DFT results

| Crystal | Space group | Case | Method | Energy of substitution [eV] |
|---|---|---|---|---|
| Ca4Al3Si | Pmm2 | As substituting for Si, 1 in 4 | PET-OMat-S (machine-learned potential) | -1.18 |